DFT results

Within DFT (r2SCAN), diffusion of the Ta vacancy along the Σ13 (31-40) twin boundary in WC-type TaN (remark: not checked against measurements) is found to have an E_seg relative to the same defect in bulk TaN (negative = bound) of -1.09 eV.